Calculated properties

monoclinic hafnium oxide, Y–Sn complex (YHf–SnHf), in its lowest form at each charge / DD-r²SCAN (remark: not checked against measurements) / E(+/0) - E$_{VBM}$: 0.76 eV / pressure dependence of the (+1/0) level above E$_{V}$, d(E$_{T}$ − E$_{V}$)/dP: -4 meV/GPa / pressure dependence of the (+1/0) level depth below E$_{C}$, d(E$_{C}$ − E$_{T}$)/dP: 12 meV/GPa
PbZrO$_{3}$ (lead zirconate) in Pbam, interstitial Ru atom (Ru$_{\mathrm{i}}$) / r²SCAN with HSE06 band edges (remark: a lower state may be missing; less sure for a partly filled d or f shell; a charge may not be stable; the host's gap is unsure) / E(2−/4−) - E$_{VBM}$: 3.69 eV / E$_{CBM}$ - E(2−/4−): 0.17 eV
Al4Sb3As in P-43m, Li on Al's site, an ordered alloy / G₀W₀@r²SCAN + r²SCAN+rVV10 relaxation energies (remark: spin-orbit coupling matters here, and is left out; not converged with the cell's size; not checked against measurements) / E(−/2−) - E$_{VBM}$: 0.62 eV
rutile SnO2 in P42/mnm, Cr on Sn's site, net spin 2 μB at charge 0 and 3 μB at charge -1 / DD-r²SCAN / E(0/−) - E$_{VBM}$: 1.82 eV / E$_{CBM}$ - E(0/−): 2.17 eV
periclase (magnesium oxide), vacancy–Al complex (VMg–AlMg), in its lowest form at each charge / DD-r²SCAN (remark: not checked against measurements) / E(+/0) - E$_{VBM}$: 1.57 eV / pressure dependence of the (+1/0) level above E$_{V}$, d(E$_{T}$ − E$_{V}$)/dP: -5 meV/GPa / pressure dependence of the (+1/0) level depth below E$_{C}$, d(E$_{C}$ − E$_{T}$)/dP: 70 meV/GPa
bixbyite In2O3 in Ia-3, Ga on In's site next to interstitial O, in its lowest form at each charge / HSE06 (remark: not checked against measurements) / E(2+/+) - E$_{VBM}$: 0.70 eV / pressure dependence of the (+2/+1) level above E$_{V}$, d(E$_{T}$ − E$_{V}$)/dP: -32 meV/GPa / pressure dependence of the (+2/+1) level depth below E$_{C}$, d(E$_{C}$ − E$_{T}$)/dP: 69 meV/GPa
ZB gallium arsenide, vacancy–C complex (VAs–CAs), net spin 0 μB at charge +2 and 1 μB at charge +1 / HSE06 (remark: one charge is never the lowest (negative U)) / E(2+/+) - E$_{VBM}$: 0.47 eV / E$_{CBM}$ - E(2+/+): 0.88 eV
HfZrO4 in Pc, Sc on Hf's site next to a vacancy of O, on the O site with 2 Hf + 1 Zr neighbours at a mean 2.11 Å, net spin 1 μB at charge +2 and 0 μB at charge +1 / HISS (remark: the host itself traps this carrier about as well; this method missed its lab check) / E(2+/+) - E$_{VBM}$: 0.95 eV / E$_{CBM}$ - E(2+/+): 5.55 eV